Computed values

1. Ga2O3 in the amorphous phase, Ga atom (bonded to 5 O at 1.88 to 2.01 Å) (the 2nd highest in coupling of 3 such), defect-free, quenched sample 3: LAK on r2SCAN geometries (remark: such values missed their lab check; a learned potential made the glass) ⁷¹Ga NMR quadrupolar coupling parameter C_Q 15.9 MHz
2. hexagonal TaN in P-6m2, WC-type structure, under a constant hydrostatic pressure of 8 GPa, in tension along [2-1-10], other stresses relaxed, stress and strain counted from the hydrostatic state: r²SCAN ε_trans (⊥ load, ⊥ [0001]) at ε_axial = +1% -0.3 %, ε_trans (⊥ load, ⊥ [0001]) at ε_axial = +2.5% -0.7 %, ε_trans (⊥ load, ⊥ [0001]) at ε_axial = +5% -1.3 %, ε_trans (⊥ load, ⊥ [0001]) at ε_axial = +7.5% -2.0 %, ε_trans (⊥ load, ⊥ [0001]) at ε_axial = +10% -2.7 %, ε_trans (⊥ load, ⊥ [0001]) at ε_axial = +12.5% -3.3 %
3. SiH3OH* dissociation to SiH2OH* + H* at the (10-15) surface of ruthenium: harmonic transition-state theory on r2SCAN+rVV10//rev-vdW-DF2 (remark: the same calculation in rev-vdW-DF2 missed its lab check on barriers; a bond is so stretched that an adsorbate may be little more than its pieces; it probably has a faster way to split; no saddle, as the path falls straight to the products; a reactant or product has no intact minimum) log₁₀(k_−1/s⁻¹), reverse step, per site with θ = 1 for each reacting adsorbate, T = 300 °C 10.7
4. cubic SiC in F-43m, substitutional P solute on the Si site at a coherent (111) twin boundary, a rotation twin, charge +1: HSE06 on r2SCAN geometries (remark: not checked against measurements) dopant segregation energy at the site closest to the fault plane, taken from the side of the polar fault with the lower dopant energy, negative values meaning segregation is favored 0.143 eV, dopant segregation energy at the most favorable site near the fault, taken from the side of the polar fault with the lower dopant energy, negative values meaning segregation is favored 0.000 eV
5. α-cristobalite SiO2(101) at a single-silanol coverage of 4.9 groups/nm², etch step (*O)3SiBr + HF(g) → (*O)3SiF + HBr(g) (HF replacing Br), 1.63 nm² cell: HSE06-D3(BJ)//r2SCAN+rVV10 with a CCSD(T) cluster correction (remark: r2SCAN+rVV10 missed its lab check on barriers) energy barrier from the adsorbed reactants to the transition state 1.81 eV, relative TS energy (separated reactants = 0) 1.31 eV, E(TS) − E(adsorbed products) 2.17 eV
6. gas-phase dissociative electron attachment e⁻ + ZrCpH3 → ZrH3⁻ + Cp: PBE0-D3(BJ)//ωB97X-D3(BJ) (remark: not checked against measurements; a ground state's spin is unsure) reaction threshold energy from thermochemistry at 0 K 3.84 eV
7. the reaction SiH2Cl2* → SiHCl2* + H* on Si-terminated NiSi2(111): optB88-vdW//rev-vdW-DF2 (remark: not checked against measurements) reaction energy with each species adsorbed separately -0.75 eV
8. reaction NiCp(NO)* → Ni(cyclo[CCHCHCHCH])(NO)* + H* on Ni(111): rev-vdW-DF2 (remark: this method missed its lab check) transition-state energy relative to the adsorbed reactant 0.76 eV, transition-state energy referenced to the vapour-phase reactant -1.41 eV
9. an isolated pair of neutral Na atoms, lowest electronic state found, classical scattering by the repulsive part of the potential, by centre-of-mass energy: scalar-relativistic r2SCAN (remark: not checked against measurements) σMT(E = 100 eV) 2.30 Å², σMT(E = 300 eV) 1.17 Å², σMT(E = 1000 eV) 0.467 Å², σMT(E = 3000 eV) 0.186 Å²
10. low-density a-InGaZnO4 (ρ = 4.75 g/cm³), O atom (bonded to 1 In and 3 Zn; 3.64 Å from the defect) at an O vacancy holding one H (charge -1; as H on metal; the missing O was bonded to 2 In, 1 Ga and 1 Zn; nearest metals Zn at 2.1 Å, Ga at 2.2 Å, In at 2.6 Å, Ga at 3.2 Å and In at 3.2 Å): r²SCAN (remark: such values missed their lab check; a learned potential made the glass; it may ionize in a larger cell; metals trap two of the electrons, and in HSE06 such forms are almost never as stable as charge +1; includes a lasting rearrangement of the glass) C_Q (e²qQ/h) of ¹⁷O -1.45 MHz, quadrupole asymmetry parameter η 0.79
11. an extra Cu atom in amorphous SrTiO3, charge +1, Fermi level at mid-gap, mean over cells' lowest sites: r²SCAN (remark: not checked against measurements; a learned potential made the glass) dissolution energy relative to bulk Cu 0.39 eV, solution energy (atomic Cu reference) -3.51 eV
12. wet-etch reaction in which liquid water breaks the Si-Si bond of silicon modeled as a Si(OH)2F-SiH3 cluster, 3 further explicit waters, in pure water, associative path: PBE0-D3(BJ)/SMD//B3LYP-D4 (remark: this method missed its lab check) ΔG‡(25 °C, largest rise from reactants or any earlier minimum) 81.4 kJ/mol, log10 of the per-bond transition state theory rate in s⁻¹ at 25 °C in pure H2O -1.5
13. gas-phase reaction TiCl3(Me-amd) → TiCl3 + Me-amd, Me-amd: N,N'-dimethylacetamidinato: a collision-limit estimate on PBE0-D3(BJ) (remark: not checked against measurements) upper-bound log10 k(p→∞) at 200 °C, with k in s⁻¹ -17.7, upper-bound log10 k(p→∞) at 300 °C, with k in s⁻¹ -11.2, upper-bound log10 k(p→∞) at 400 °C, with k in s⁻¹ -6.7
14. Al–O bond cleavage in the aluminum silicate cluster model [Al(OH)3–OSi(OH)3]⁻ by aqueous HCl, 3 further explicit waters, etchant at 1 mol/L, its parts already together, a path on which the metal first binds the new group: r2SCAN-D4/SMD//B3LYP-D4 (remark: this method missed its lab check; includes the metal's uptake of water; the metal may hold too few waters; forms with a further bridge, which can be much lower, were left out) Gibbs energy change ΔG for forming the prereaction complex from the separated reactants at 25 °C -38.2 kJ/mol, Gibbs free energy of the first transition state (Al-Cl bond formation and H transfer) relative to the separated reactants at 25 °C 8.9 kJ/mol, G(intermediate) − G(separated reactants) at 25 °C (bond intact, new non-aqua ligand on the metal) 2.4 kJ/mol, free energy of the second transition state (Al–O bond breaking) relative to the isolated reactants at 25 °C 14.9 kJ/mol, free energy of the product complex with respect to the isolated reactants at 25 °C -3.8 kJ/mol
15. A-La2O3, Al_La-F_O complex, in its lowest form at each charge: HSE06 (remark: the supercell may bias an open shell's anisotropy; unreliable, as a carrier is only weakly bound; not checked against measurements) dE_f/dε for biaxial strain in the (001) plane, tension positive, q = 0 149 meV/%, dE_f/dε for uniaxial stress ∥ [100] (ε > 0 in tension, q = 0, min. over orientations) -4 meV/%, maximum ∂E_form/∂ε over orientations, uniaxial tension along [100] with lateral relaxation, charge state 0 50 meV/%
16. isolated Tl⁰–Bi⁰ atom pair, lowest electronic state found, relative to the separate atoms: scalar-relativistic PBE0 (remark: not checked against measurements; lacks spin-orbit coupling, which matters here) V(r = 2 Å) 5.222 eV, V(r = 2.2 Å) 1.626 eV, V(r = 2.4 Å) -0.236 eV, V(r = 2.6 Å) -1.008 eV